DFT results

Compound, Space group, Theory, Result
NbRuRhCu intermetallic, "Pmmm, orthorhombic", LDA (VWN), DOS within ~0.2 eV of E_F 0.932 states/eV per atom; mean Fermi speed 2.762 10⁵ m/s
MgSn5 intermetallic, "P-62m, hexagonal", TM, DOS within ~0.2 eV of E_F 0.485 states/eV per atom